Q: What does r²SCAN give for C11b Zr2Pd?
A: The ρ_calc is 7.99 g/cm3, the ΔE vs. competing phases is -35 meV/atom, the cohesion energy is 5.65 eV atom⁻¹ and the DOS at E_F is 0.61 per eV per atom.
Measurements on Zr2Pd (amorphous) find a density of 7.85 g/cm³ (melt-spun metallic glass, nominal composition).

Q: What does r²SCAN give for LaNiIrAl5 (Imm2)?
A: The ρ_calc is 6.12 g/cm3, the ΔE vs. competing phases is 36 meV/atom, the cohesion energy is 4.96 eV atom⁻¹ and the DOS at E_F is 0.31 per eV per atom.

Q: What does r²SCAN give for K2TeSe2 (Imm2)?
A: The ρ_calc is 3.81 g/cm3, the ΔE vs. competing phases is 21 meV/atom and the cohesion energy is 2.76 eV atom⁻¹.

Q: What does r²SCAN give for CaBN (I4/mmm)?
A: The ρ_calc is 2.58 g/cm3, the cohesion energy is 5.38 eV atom⁻¹ and the DOS at E_F is 0.224 per eV per atom.

Task: estimate the r²SCAN result for LaP3O9 (C2/c).
Answer: ρ_calc 3.43 g/cm3, ΔE vs. competing phases -7 meV/atom and cohesion energy 5.78 eV atom⁻¹
As measured, LaP3O9 (amorphous) has a density of 3.26 g/cm³ (melt-quenched glass).

Task: estimate the r²SCAN result for Cs2PbF4 (Aea2).
Answer: ρ_calc 5.28 g/cm3, ΔE vs. competing phases 5 meV/atom and cohesion energy 3.85 eV atom⁻¹

Task: estimate the r²SCAN result for calcium metaborate (C2/c).
Answer: ρ_calc 2.72 g/cm3, ΔE vs. competing phases 25 meV/atom and cohesion energy 6.60 eV atom⁻¹
When CaB2O4 (calciborite, Pccn) is measured, the density is 2.88 g/cm³.

Task: estimate the r²SCAN result for KLaGe4 (P-3m1).
Answer: ρ_calc 4.96 g/cm3, ΔE vs. competing phases -15 meV/atom, cohesion energy 3.87 eV atom⁻¹ and DOS at E_F 0.07 per eV per atom

Task: estimate the r²SCAN result for Ba2Rh3Cd (R-3m).
Answer: ρ_calc 8.91 g/cm3, ΔE vs. competing phases 12 meV/atom, cohesion energy 3.81 eV atom⁻¹ and DOS at E_F 0.48 per eV per atom

Q: What does r²SCAN give for magnesium dithiocyanate (C2/m)?
A: The ρ_calc is 1.81 g/cm3, the ΔE vs. competing phases is 186 meV/atom and the cohesion energy is 4.93 eV atom⁻¹.

Task: estimate the r²SCAN result for Mn3RuOs (Imm2).
Answer: ρ_calc 11.27 g/cm3, cohesion energy 4.91 eV atom⁻¹ and DOS at E_F 0.67 per eV per atom

Task: estimate the r²SCAN result for dirhodium trioxide (R-3c).
Answer: ρ_calc 7.97 g/cm3 and cohesion energy 4.77 eV atom⁻¹
Experiment gives it a density of 8.2 g/cm³ (rhombohedral).

Q: What does r²SCAN give for ZrHCl (R-3m)?
A: The ρ_calc is 4.49 g/cm3, the ΔE vs. competing phases is 55 meV/atom, the cohesion energy is 4.35 eV atom⁻¹ and the DOS at E_F is 0.28 per eV per atom.

Q: What does r²SCAN give for CeTi2O6 (P-31m)?
A: The ρ_calc is 5.05 g/cm3, the ΔE vs. competing phases is 39 meV/atom and the cohesion energy is 6.79 eV atom⁻¹.

Q: What does r²SCAN give for Ba2Cd(BO3)2 (C2/m)?
A: The ρ_calc is 5.58 g/cm3, the ΔE vs. competing phases is -28 meV/atom and the cohesion energy is 5.84 eV atom⁻¹.

Task: estimate the r²SCAN result for BaIrSiP3 (Cmcm).
Answer: ρ_calc 5.98 g/cm3, ΔE vs. competing phases 360 meV/atom, cohesion energy 4.54 eV atom⁻¹ and DOS at E_F 0.12 per eV per atom